Calculated properties

Task: estimate the rev-vdW-DF2 with spin-orbit coupling result for a bilayer of GaSe-type GaInSe2 (Se-Ga-In-Se from the bottom) in AbbA BaaB stacking (sites lettered from the bottom, anions in capitals) (remark: not checked against measurements).
Answer: calculated Eg 0.91 eV

Task: estimate the PBEsol on r2SCAN geometries result for a single Ir interstitial in a-C:H with 36% H content (lowest-energy site per supercell, averaged over supercells) (remark: not checked against measurements; the glass is a bond-switching model; charge or spin leaves the guest in some cells).
Answer: (+1/0) thermodynamic transition level above the valence band edge 0.07 eV and (0/−1) thermodynamic transition level above the valence band edge 1.31 eV

Q: What does PBEsol on HSE06 geometries give for O on As's site next to Te on As's site in zinc-blende GaAs (F-43m) (charge +1, spin 1/2, about C1 symmetry, nucleus: Ga with 3 As at 2.46 Å, with the most spin) (remark: this charge is never the stable one; the isotropic part lacks core polarization)?
A: The isotropic hf interaction constant a of ⁶⁹Ga is 1127 MHz and the Ga-69 dipolar hyperfine constant A_dip (A∥ = A_iso + 2A_dip) is 56.1 MHz.

Task: estimate the r2SCAN+rVV10 result for layered hexagonal AlN co-doped with 8.33 cat% Li and 8.33 cat% Ta, held flat (fully relaxed Al40Li4Ta4N48 supercell, one special quasi-random structure) (remark: not checked against measurements).
Answer: energy relative to the wurtzite phase 72.0 meV per formula unit

Q: What does r2SCAN+rVV10 on rev-vdW-DF2 geometries give for an ordered monolayer of the alkyne C8H6 (R-C≡CH → RCC* + ½ H2, R = phenyl) on Ag(111) (clean surface) (molecular coverage 3.97 nm⁻², 2 per periodic cell) (remark: not checked against measurements)?
A: The ΔE_rxn per molecule (vs uncoated surface + gas, negative if favourable) is -0.59 eV and the substrate workfunction (WF) before SAM deposition is 4.55 eV.

Q: What does hybrid DFT (HSE06) give for a Bi_Sn center in tetragonal rutile O2Sn (spin magnetic moments of 1 and 0 μB in charge states 0 and -1, respectively) (remark: such energies were too low in their lab check)?
A: The vertical excitation energy from the defect level to the CBM, initial charge state -1 is 1.14 eV and the vertical emission energy for radiative hole capture at charge state -1 is 1.72 eV.

Q: What does ωB97M-V/C-PCM//B3LYP-D4 give for the Si–O bond-breaking step in the wet etching of SiO2 (modeled by the Si(OSiH3)2(OH)-OH cluster) by aqueous HF with H3PO4 (associative reaction path, 1 M etchant as a preformed complex, 3 added explicit waters) (remark: this method missed its lab check)?
A: The largest free energy barrier at 25 °C measured from the reactants or any preceding minimum is 66.9 kJ/mol and the log10 k (Eyring, per bond, k in s⁻¹, 25 °C, 1 M preassociated etchant) is 1.1.

Q: What does HSE06 on r2SCAN geometries give for an In atom (bonded to 5 O; 3.31 Å from the defect) at interstitial H (charge +1; as a hydroxyl; nearest metals In at 2.6 Å, In at 2.8 Å, In at 2.9 Å, In at 2.9 Å and In at 3.1 Å) in a-InZnO (In:Zn = 5:1) (remark: such values missed their lab check, which had only other elements; a learned potential made the glass)?
A: The ¹¹⁵In NMR quadrupolar coupling parameter C_Q is 105 MHz.

Task: estimate the TASK on r2SCAN geometries result for Se-substituted AlP (F-43m, P-site dopant fraction 6.25%, dopant concentration 1.5×10²¹ cm⁻³) (periodically repeated neutral dopants, lattice constants fixed at the undoped r2SCAN values, no SOC) (remark: not checked against measurements).
Answer: εF − εc 0.526 eV

Task: estimate the rev-vdW-DF2 result for the band of the C-C stretch of CH bonded to two C and Ru (mixed with the bend of CH bonded to two C and Ru; skeletal bend at Ru bonded to two C and 9 Ru; the 4th highest in wavenumber of 4 such; one mode per cell) at the reacting site after the step RuCp2 → Ru(C5H5)* + C5H5* on p(2×2)-O on Ru(0001) at a quarter monolayer in hcp hollows (supercell cross-section 1.0 nm²) (remark: such values missed their lab check in r2SCAN+rVV10; another conformer than in r2SCAN+rVV10; the product may have lower forms).
Answer: harmonic wavenumber 992 cm⁻¹

Task: estimate the DFT (r2SCAN) result for a Ga atom (bonded to 4 O; 2.72 Å from the defect) at an O vacancy (charge +2; the missing O was bonded to 2 Ga and 1 Zn; nearest metals Ga at 1.8 Å, Zn at 1.9 Å, Ga at 2.7 Å, Ga at 2.7 Å and Ga at 3.4 Å) in amorphous indium gallium zinc oxide with an atomic ratio of In:Ga:Zn = 2:1:1 (remark: such values missed their lab check; a learned potential made the glass).
Answer: ⁷¹Ga quadrupolar coupling constant C_Q 32.1 MHz and EFG asymmetry parameter η 0.12

Task: estimate the r2SCAN on r2SCAN+rVV10 geometries result for reacted hexafluoroacetylacetone (enol) (inserted into a surface Si-Si bond) on NH2/H-terminated Si(100)-(2×1) (one of each per dimer, all NH2 on the same side of the dimer row) (at a coverage of 0.85/nm²) (remark: other products may be lower).
Answer: vacuum-level shift upon adsorption (vs. the adsorbate-free surface) 0.60 eV